DFT results

HSEsol predicts that cesium mercury sulfide (Cs2Hg6S7) (P4_2nm, #102) has a unit-cell parameter a of 13.944 Å and a c-axis lattice parameter of 4.149 Å. Experiment gives it a = 13.958, c = 4.159 Å (tetragonal). PBE0 predicts that half-Heusler HfNiSn (F-43m) has a formation enthalpy of -0.7 eV per atom. SCAN gives barium manganese phosphide (BaMn2P2) (I4/mmm, #139) a C33 of 93.4 GPa, a C44 of 29.5 GPa and a C66 of 42.1 GPa. r²SCAN predicts that praseodymium arsenide (PrAs) (Fm-3m, #225) has a unit-cell parameter a of 6.090 Å. In the lab, it shows a = 6 Å (NaCl type (B1)). r2SCAN+D3 gives CrAs (Pnma) a C33 of 154 GPa, a C44 of 106 GPa and a C66 of 56.9 GPa. PET-OMat, Reuss's bound at 300 K, on a structure that the potential relaxed and DFT didn't predicts that hexagonal ReB2 has an incompressibility of 329 GPa. Experiment gives it a bulk modulus of 334 GPa. vdW-DF2 gives hexagonal close-packed Ti a G_iso of 43.0 GPa, an isotropic Young's modulus of 114 GPa, a ν (polycrystalline) of 0.321, a C11 of 166 GPa, a C12 of 76.2 GPa and a C13 of 74.1 GPa. As measured, it has a shear modulus of 45.6 GPa (α (hcp), 293 K), a Young's modulus of 110 GPa (approximate), a Poisson's ratio of 0.32 (α hcp), a C11 of 162.4 GPa (single crystal), a C12 of 92 GPa (α, hexagonal close-packed, single crystal, 298 K, adiabatic) and a C13 of 69 GPa (hcp). HSE06+D3 gives goslarite (ZnSO4·7H2O) an average volume per atom of 9 A^3/atom.